DFT results

When IrCl3* + B* → IrCl2* + BCl* on Ir(111) is calculated with harmonic transition-state theory on rev-vdW-DF2 (remark: this method missed its lab check on barriers; a bond is so stretched that an adsorbate may be little more than its pieces), the log10(k$_{rev}$/s⁻¹) at 300 °C, per site at unit coverages is -1.8.